With PBEsol+DMFT, we obtain for substitutional Ru on the Fe site (10-fold site) in Fe2Te (iron telluride) [P-3m1] (1 in 16) a largest lasting moment of a d shell in the paramagnet of 2.252 μB and a largest instantaneous moment of a d shell of 2.570 μB.